First-principles data

formula, symmetry, system, method, result
MoW2Si6, C2/m, uniaxial strain ε = -1.5% along [100], DFT (PBEsol), lattice parameter a 8.324 angstrom; b lattice parameter 3.208 angstrom; lattice constant c 9.602 angstrom; density 8.822 g cm⁻³; avg. NN distance r_NN 2.566 angstrom; smallest first-neighbour distance of silicon 2.556 angstrom
Fe2ScNaO4, P4/mmm, -, DFT (PBE), lattice parameter a 3.795 angstrom; lattice constant c 6.296 angstrom; density 4.462 g cm⁻³; avg. NN distance r_NN 2.042 angstrom